First-principles data

When amorphous B$_{0.54}$N$_{0.46}$ (mass density 2.151 g cm⁻³) is calculated with r2SCAN+rVV10 (remark: a learned potential made the glass), the harmonic heat capacity (100 K) is 0.184 J/(g K), the harmonic heat capacity (150 K) is 0.355 J/(g K), the harmonic heat capacity (200 K) is 0.537 J/(g K), the harmonic heat capacity (250 K) is 0.713 J/(g K), the harmonic heat capacity (300 K) is 0.876 J/(g K) and the harmonic heat capacity (400 K) is 1.15 J/(g K).